Calculated properties

wurtzite AlN (P63mc), Sc–Y complex (Sc_{Al}–Y_{Al}), charge 0, atom: N with 2 Al at 1.84 Å, 1 Sc at 2.04 Å and 1 Y at 2.16 Å, 2.0 Å from the defect | HSE06 ΔSCF on r2SCAN geometries (remark: such values missed their lab check) | ΔEB(N 1s) relative to the perfect crystal -0.74 eV
OH-terminated α-cristobalite SiO2(101) bearing 4.9 single Si–OH groups per square nanometer, N atom (in C4H12N2Sb; bonded to 2 C and Sb; one of 2 alike) of the adsorbed product of the step O-H* + Sb(NMe2)3 → O-Sb(NMe2)2* + HNMe2, adsorbate coverage of 0.61 per nm² | r2SCAN ΔSCF on r2SCAN+rVV10 geometries (remark: not checked against measurements; the product may have lower forms; less sure, as electrons probably drifted into a level that the hole pulls down) | core-level N 1s binding-energy shift (relative to N bonded to 2 C and Sb in gaseous Sb(NMe2)3) 0.58 eV | final-state (screening) part of the N 1s shift (relative to N bonded to 2 C and Sb in gaseous Sb(NMe2)3) -0.54 eV
bare (0001) β-Si3N4, N atom (bonded to 2 H and N, and to Si of the surface; donating 2 H bonds to N) of intact adsorbed N2H4, adsorbate coverage of 0.67 per nm² | PBEsol ΔSCF on r2SCAN+rVV10 geometries (remark: not checked against measurements; the surface is metastable, as it has a lower form) | BE(N 1s) − BE(N 1s, N bonded to 2 H and N in N2H4 gas) 0.84 eV
Ir(111), with a quarter layer of O in fcc hollows (2×2), N atom (bonded to 2 C and Si) of intact adsorbed SiH3(NEt2), coverage 0.98 per nm² | PBEsol ΔSCF on r2SCAN+rVV10 geometries (remark: not checked against measurements; at best metastable, as a reacted form is lower) | core-level N 1s binding-energy shift (relative to N bonded to 2 C and Si in gaseous SiH3(NEt2), after adding the adsorbate-free surface's work function) -0.08 eV
bare Ru(0001) slab, N atom (bonded to C and W, and to Ru of the surface) of intact adsorbed W(NtBu)2(NMe2)2, adsorbate coverage of 0.63 per nm² | PBEsol ΔSCF on r2SCAN+rVV10 geometries (remark: not checked against measurements; partly dissociated, with a bond stretched by over 18%; at best metastable, as a reacted form is lower) | core-level N 1s binding-energy shift (relative to N bonded to C and W in gaseous W(NtBu)2(NMe2)2, after adding the adsorbate-free surface's work function) 0.24 eV
dimer-reconstructed Si0.5Ge0.5(100) bearing OH on Si and H on Ge in all dimers, in an alternating left-right pattern along the row, N atom (in N2, which has no bond to the surface; bonded to N; accepting an H bond from O; one of 2 alike) of reacted N2O (split into N2 (with no bond to the surface) and O (on Si)), adsorbate coverage of 0.82 per nm² | PBEsol ΔSCF on r2SCAN+rVV10 geometries (remark: not checked against measurements; one random arrangement of the alloy; other products may be lower; less sure, as electrons probably drifted into a level that the hole pulls down; a charge-transfer final state, so the main line may lie higher) | N 1s binding energy shift relative to N bonded to N in gas-phase N2O -2.80 eV
bare Ta(110), N atom (bonded to 2 C and Hf, and to Ta of the surface; one of 2 alike) of intact adsorbed HfCp(NMe2)3, coverage 0.81 per nm² | PBEsol ΔSCF on r2SCAN+rVV10 geometries (remark: not checked against measurements; partly dissociated, with a bond stretched by over 18%) | core-level N 1s binding-energy shift (relative to N bonded to 2 C and Hf in gaseous HfCp(NMe2)3, a mean over 3 such atoms, after adding the adsorbate-free surface's work function) 0.69 eV
bare Si(100), with buckled dimers (p(2×2)), N atom (bonded to 2 C and Zr, and to Si of the surface; one of 2 alike) of intact adsorbed Zr(NEtMe)4, coverage 0.42 per nm² | r2SCAN ΔSCF on r2SCAN+rVV10 geometries (remark: not checked against measurements; partly dissociated, with a bond stretched by over 18%) | N 1s binding energy shift relative to N bonded to 2 C and Zr in gas-phase TEMAZ 1.47 eV | initial-state part of the N 1s shift (relative to N bonded to 2 C and Zr in gaseous Zr(NEtMe)4) 2.98 eV | final-state (screening) part of the N 1s shift (relative to N bonded to 2 C and Zr in gaseous Zr(NEtMe)4) -1.51 eV
bare, unpassivated (-111) surface of the monoclinic polymorph of HfO2, N atom (in C6H18N3Sn; bonded to 2 C and Sn) of the adsorbed product of the step Sn(NMe2)4 → Sn(NMe2)3* + NMe2*, adsorbate coverage of 0.76 per nm² | PBEsol ΔSCF on r2SCAN+rVV10 geometries (remark: not checked against measurements; the product may have lower forms) | N 1s CLS w.r.t. N coordinated to 2 C and 1 Sn in a free Sn(NMe2)4 molecule 0.02 eV
nitrided SiO2 layer on the basal faces of 4H-SiC, N atom (bonded to 1 H at 1.03 Å and 3 Si at 1.87 to 1.96 Å; bonded to the added H; 0.9 Å into the 4H-SiC from the interface at the C face (000-1) of 4H-SiC) at interstitial H (charge +1; 0.1 Å into the amorphous SiO2 from the interface at the C face (000-1) of 4H-SiC) in a stack | r2SCAN ΔSCF on HSE06 geometries (remark: atoms' shifts narrowly missed their lab check; one small model of the interface) | EB(N 1s, with defect) − EB(N 1s, same atom without defect) 2.64 eV
clean Ge(100)-p(2×2) surface with asymmetric dimers, N atom (bonded to 2 C and Zr) of intact adsorbed ZrCp(NMe2)3, adsorbate coverage of 0.78 per nm² | HSE06 ΔSCF on r2SCAN+rVV10 geometries (remark: not checked against measurements; less sure, as electrons probably drifted into a level that the hole pulls down) | ΔBE N 1s vs. isolated ZrCp(NMe2)3 molecule (N bonded to 2 C and Zr, 3-atom average) 1.24 eV
A-La2O3, Ge–N complex (Ge_{La}–N_{O}), charge +2, on the O site with 4 La at 2.37 to 2.45 Å, atom: N with 1 O at 1.52 Å, 1 Ge at 1.86 Å and 2 La at 2.59 to 2.60 Å, part of the defect | PBEsol ΔSCF on r2SCAN geometries (remark: such values missed their lab check) | ΔEB(N 1s) relative to N_O (q = -1) 3.65 eV
wurtzite GaN (P63mc), As–vacancy complex (As_{N}–Va_{Ga}), charge -3, atom: N with 3 Ga at 1.84 to 1.86 Å, 2.2 Å from the defect | r2SCAN ΔSCF (remark: such values missed their lab check) | ΔEB(N 1s) relative to the perfect crystal -2.56 eV | N 1s initial-state CLS vs. defect-free bulk -2.54 eV | final-state term of the N 1s CLS (referenced to the defect-free bulk) -0.02 eV
bare Mo(110), N atom (in C8H20N2Si; bonded to 2 C and Si) of reacted SiH2(NEt2)2 (split into C8H21N2Si (on Mo) and H (on Mo)), coverage 0.65 per nm² | r2SCAN ΔSCF on r2SCAN+rVV10 geometries (remark: not checked against measurements; other products may be lower) | core-level N 1s binding-energy shift (relative to N bonded to 2 C and Si in gaseous SiH2(NEt2)2, after adding the adsorbate-free surface's work function) -0.74 eV | initial-state part of the N 1s shift (relative to N bonded to 2 C and Si in gaseous SiH2(NEt2)2, after adding the adsorbate-free surface's work function) 1.19 eV | final-state (screening) part of the N 1s shift (relative to N bonded to 2 C and Si in gaseous SiH2(NEt2)2, after adding the adsorbate-free surface's work function) -1.93 eV
MIM structure with a monoclinic ZrO2(010) dielectric, TiN(001) electrodes and 5.5 × 10¹⁴ cm⁻² of excess O, N atom (bonded to 5 Ti at 1.97 to 2.37 Å; 3.1 Å from the defect's centre; in the electrode's outer plane) at O on N's site (in the electrode's outer plane) in a stack | r2SCAN ΔSCF (remark: atoms' shifts narrowly missed their lab check; one small model of the interface) | EB(N 1s, with defect) − EB(N 1s, same atom without defect) 0.08 eV
bare Cu(111), N atom (bonded to 2 C and Si, and to Cu of the surface) of intact adsorbed SiH3(NMe2), coverage 1.14 per nm² | r2SCAN ΔSCF on r2SCAN+rVV10 geometries (remark: not checked against measurements) | core-level N 1s binding-energy shift (relative to N bonded to 2 C and Si in gaseous SiH3(NMe2), after adding the adsorbate-free surface's work function) -0.55 eV | initial-state part of the N 1s shift (relative to N bonded to 2 C and Si in gaseous SiH3(NMe2), after adding the adsorbate-free surface's work function) 2.16 eV | final-state (screening) part of the N 1s shift (relative to N bonded to 2 C and Si in gaseous SiH3(NMe2), after adding the adsorbate-free surface's work function) -2.71 eV